Calculated properties

[SOGGA] β-lithium aluminide (Fd-3m), biaxially strained by +2.25% in the (110) plane: density of states within about 0.2 eV of the Fermi energy = 0.205 states/eV per atom, ⟨vF⟩ = 5.595 10⁵ m/s, polarization-averaged intraband plasma energy = 3.247 eV, (ρλ)_avg over directions = 29.66 10⁻¹⁶ Ω m², total energy per atom referenced to zero strain = 5.462 meV atom⁻¹, mean biaxial stress (tension positive) = 2.655 GPa
[hybrid DFT (HSE06)] Ba₂Zn₂SiGe (P-6m2): density of states within about 0.2 eV of the Fermi energy = 0.167 states/eV per atom
[hybrid DFT (HSE06)] MgCoGe (P4/nmm), biaxially strained by -0.75% in the (001) plane: density of states within about 0.2 eV of the Fermi energy = 0.295 states/eV per atom, total energy per atom referenced to zero strain = 1.265 meV atom⁻¹, mean biaxial stress (tension positive) = -1.742 GPa
[PBEsol+SOC] inverse Heusler Fe₂CoSi (F-43m), biaxially strained by +0.75% in the (001) plane: density of states within about 0.2 eV of the Fermi energy = 0.436 states/eV per atom, largest local magnetic moment (spin contribution) = 2.604 Bohr magnetons, largest orbital moment magnitude on any atom = 0.048 Bohr magnetons
[DFT-PBEsol] Sc₂Ni₂Ga (Immm), at the lattice parameters of Sc₂Ni₂Si (remark: doubtful: the average over energy may be far from the value at the Fermi level itself, and can even change the other way): density of states within about 0.2 eV of the Fermi energy = 0.811 states/eV per atom
[vdW-DF2] Al₂Si (P4/nmm), at the lattice parameters of Mg₂Si: density of states within about 0.2 eV of the Fermi energy = 0.454 states/eV per atom
[DFT (LDA)] Sn₂Ge₃C (Cm): density of states within about 0.2 eV of the Fermi energy = 0.072 states/eV per atom
[WC] ZrGaAl₂ (I4/mmm): density of states within about 0.2 eV of the Fermi energy = 0.313 states/eV per atom, ⟨vF⟩ = 6.648 10⁵ m/s